{"formula": "GeInSbTe₄", "case": "2D slab", "xc": "LDA", "remark": "doubtful", "electron affinity χ [eV]": 5.09}
{"formula": "Zr₂SrPbO₆", "sg": "P4/mmm", "xc": "r²SCAN", "calculated density [g/cm^3]": 6.645, "mean nearest-neighbor separation [angstrom]": 2.244, "length of lattice vector a [angstrom]": 4.152, "length of lattice vector c [angstrom]": 8.309, "⟨d⟩ from the Pb site to its 12 NNs [angstrom]": 2.959}